First-principles data

With r2SCAN+rVV10, we obtain for a neutral vacancy on the Se sublattice in Ge<sub>8</sub>Se<sub>7</sub>S (No. 2) (site 2i at 0.36 0.34 0.35, Se-rich) a formation energy E<sub>f</sub> of 2.40 eV. With r2SCAN+U, we obtain for a neutral vacancy on the Sr sublattice in Mn<sub>4</sub>SrO<sub>8</sub> (No. 12) (Sr-rich) a formation energy E<sub>f</sub> of 7.89 eV. With r²SCAN, we obtain for a neutral Al vacancy in CaAl4O7 (C2/c) (site 8f at 0.12 0.44 0.74, Al-rich) a formation energy E<sub>f</sub> of 12.60 eV. Calculations on a neutral vacancy on the Cu sublattice in Cu<sub>2</sub>YGe<sub>2</sub> (No. 139) (Cu-rich) with r²SCAN yield a formation energy E<sub>f</sub> of 0.60 eV. With r²SCAN, we obtain for a neutral C vacancy in Y8Rh5C12 (C2/m) (site 4i at 0.17 0 0.35, C-rich) a formation energy E<sub>f</sub> of 1.11 eV. Calculations on a neutral vacancy on the Tb sublattice in Tb₂RuB₆ (Pbam) (4g position, fractional coordinates 0.06, 0.13, 0, Tb-rich chemical potential) with r²SCAN yield a formation energy E<sub>f</sub> of 4.42 eV. With r²SCAN, we obtain for a neutral vacancy on the O sublattice in Nb<sub>4</sub>SrO<sub>6</sub> (No. 123) (site 2h at 0.5 0.5 0.12, O-rich) a formation energy E<sub>f</sub> of 6.16 eV. With r²SCAN, we obtain for a neutral vacancy on the Se sublattice in monoclinic Co<sub>2</sub>NiSe<sub>4</sub> (site 4i at 0.13 0 0.46, Se-rich) a formation energy E<sub>f</sub> of 1.76 eV. Calculations on a neutral vacancy on the O sublattice in TaGdNaKO<sub>5</sub> (No. 129) (site 8j at 0.02 0.02 0.67, O-rich) with r²SCAN yield a formation energy E<sub>f</sub> of 6.27 eV. With r²SCAN, we obtain for a neutral C vacancy in Ni2W(CN)8 (I4/mcm) (C-rich) a formation energy E<sub>f</sub> of 2.35 eV. With r²SCAN, we obtain for a neutral vacancy on the Ge sublattice in MnNbGe (No. 189) (site 1a at 0 0 0, Ge-rich) a formation energy E<sub>f</sub> of 2.37 eV. Calculations on a neutral vacancy on the P sublattice in Hg<sub>2</sub>GeSiP<sub>4</sub> (No. 82) (P-rich) with r²SCAN yield a formation energy E<sub>f</sub> of 1.99 eV.